CH3CHCH3 on Ni/Si-terminated NiSi(111) | rev-vdW-DF2 | net adsorbate charge (Bader partitioning of the electron density) -0.60 e | Δφ on adsorption at 1.16 nm² per adsorbate -0.29 eV | maximum harmonic vibrational wavenumber of the adsorbate 2990 1/cm